Formula	Space group	Method	Onset of strong absorption (10 per μm) [eV]	Reflectance at 589 nm [%]	Refractive index at 589 nm	Extinction coefficient at 589 nm	Refractive index at 193 nm	Extinction coefficient at 193 nm
ZnCdNbN3	Cm	PBEsol	2.668	28.54	3.293	0.046	2.057	1.887